First-principles data

With r2SCAN+rVV10, we obtain for the band of the bend of OH bonded to Si (one mode per cell) at the reacting site after the step O-HfCl3* + H2O → O-HfCl2(OH)* + HCl (earlier: HfCl4 binds at O-H and loses Cl as HCl) on low-cristobalite SiO2(101) (single-silanol coverage: 4.9 nm⁻²) (simulation cell of 1.6 nm²) (remark: not checked against measurements; the product may have lower forms) an IR intensity per cell with the field normal to the surface of 82 km/mol.